DFT results

With rVV10, we obtain for C6H18Cr2N12 (space group R-3) (at 1 GPa) a min. optical phonon freq. at Γ (imag. as negative) of 65.61 cm^-1.

Calculations on orthorhombic hafnium ruthenium germanide (HfRuGe) (space group Pnma, orthorhombic) with PET-OMat-S (machine-learned potential) yield an incompressibility of 174 GPa.

With RPA@r²SCAN, we obtain for NaTlMnH6 (space group F-43m) (remark: not the ground state; doubtful: it includes the strain energy of another functional's geometry) a formation energy per atom of 0.15 eV/atom.

Calculations on orthorhombic Al6PSb5 (space group Pmmm, orthorhombic) (at 4.5 GPa) with r²SCAN yield a volume per atom of 19.7 A^3/atom.